DFT results

When the 12-cation-layer unsupported (110) slab of anatase TiO2 (space group I41/amd) (surface loading of 1 H2O for every 25 Å² of each face) is calculated with r2SCAN+rVV10 (remark: not checked against measurements; these methods wrongly put other TiO2 phases below rutile), the total energy referenced to the bulk P42/mnm rutile phase and isolated H2O molecules (T = 0 K) is 124.2 meV per cation and the total energy of the uncleaved crystal relative to that of bulk rutile (space group P42/mnm) is -4.3 meV per cation.